DFT results

Formula; Space group; System; Functional; Remark; Surface energy σ [J/m²]
Hf6FeNi; I4/mmm; (100) surface, 4.5 Å film; DFT (PBEsol); -; 1.8
Pd2NiTe2; Ibam; (010) surface, 5.6 Å film; MACE-MPA-0 (machine-learned potential); -; 0.2
Ag3Mg2Sc2; R-3m, #166; (0001) surface, 7.1 Å thick film; PET-OMat-S (machine-learned potential); -; 0.7
RhSiTi; Pnma, #62; (100) surface, 9.3 Å thick film; DFT (r2SCAN); -; 2.5
GaMnRh2; Fm-3m, #225; (110) surface, 10.6 Å thick film; hybrid DFT (HSE06); doubtful: it includes the strain energy of another functional's geometry; 1.9
Rb2TcCl2Br4; I4/mmm; (101) surface, 17.5 Å film; SevenNet-l3i5 (machine-learned potential); -; 0.0
ordered Ga0.8Al0.2As0.2Sb0.8; Cm, #8; (010) surface, 6.4 Å thick film; hybrid DFT (HSE06); -; 0.6
Zr4C2TeSe; P-6m2; (11-20) surface, 6.9 Å film; DFT (r2SCAN); -; 1.8